Computed values

Within DFT (PBE), Ba2SrPbTi4O12 (Cm, #8) is found to have a BaSrTi2O6–BaPbTi2O6 mixing energy (Cm endmembers as reference) of 1.076 meV atom⁻¹.